Formula & Symmetry & Theory & Root mean square Fermi velocity [10⁵ m/s] & ωp,a [eV] & Plasma frequency along the b axis [eV] & Plasma frequency ωp along c [eV] \\
\hline
orthorhombic Ca2YCu & Cmcm & r²SCAN & 3.36 & 2.98 & 2.83 & 3.68 \\